First-principles data

When a neutral Re vacancy in CoRe2O8 (P-3) (33-atom cell) is calculated with r2SCAN+rVV10, the average DOS within approximately ±0.4 eV of the Fermi level is 0.181 states/eV per atom, the spin polarisation near the Fermi level is -94.79 %, the total spin moment m_s of the cell is 10 Bohr magnetons and the maximum site-projected spin moment is 2.775 Bohr magnetons. We ran HSE06+D3(BJ) on a sheet of NbSiSe (P4/nmm) (1 layer) and found that its computed bandgap energy is 0.0 eV. When Sc₃AlN₄ (P4̄3m) is calculated with r2SCAN0, the computed bandgap energy is 4.8 eV. When Pt3Al (Pm-3m) is calculated with HSE06, the average DOS within approximately ±0.4 eV of the Fermi level is 0.482 states/eV per atom. We ran PBEsol on a (010) slab of MgCdZn₃Te₅ (Imm2) (slab thickness = 8.8 Å) and found that its surface energy σ is 0.3 J m-2. When a nickel dopant on a palladium site (NiPd) (site 3 of 3) in Pd₅Zn₆ (C2/m) (1 out of 15) is calculated with HSE06, the average DOS within approximately ±0.4 eV of the Fermi level is 0.241 states/eV per atom. We ran SevenNet-0 (machine-learned potential) on Ti₂FeIn (P4/mmm) and found that its stiffness matrix element C44 is 26.58 GPa, its Poisson's ratio (Voigt–Reuss–Hill average) is 0.390, its polycrystalline longitudinal sound velocity is 4.989 km s⁻¹, its transverse sound velocity v_t of the polycrystalline aggregate is 2.119 km s⁻¹ and its Debye temperature from elastic constants is 280.4 K. When a (100) slab of V₂AgO₆ (P1̄) (slab thickness = 3.5 Å) is calculated with PBEsol, the avg. NN distance r_NN is 1.735 Å, the film thickness (nucleus to nucleus) is 2.315 Å and the minimum atomic pair distance r_min is 1.663 Å. When a neutral cadmium vacancy (VCd) in a sheet of CdI₂ (36 atoms/cell) is calculated with r2SCAN, the VBM depth below vacuum is 6.7 eV. We ran LDA on a 2D sheet of FePbO₃ (R3̄) (1L) and found that its average DOS within approximately ±0.2 eV of the Fermi level is 0.688 states/eV per atom, its spin polarisation near the Fermi level is -99.99 % and its maximum site-projected spin moment is 1.705 Bohr magnetons. We ran HSE06+D3(BJ) on CuAgRhI₆ (R3) (remark: doubtful: it includes the strain energy of another functional's geometry) and found that its ΔH_mix relative to Cu₂RhI₆ (R3̄) and Ag₂RhI₆ (R3̄) is 4.471 meV/atom. When InGa₃N₂As₂ (Pm) is calculated with BEEF-vdW, the average DOS within approximately ±0.4 eV of the Fermi level is 0.099 states/eV per atom.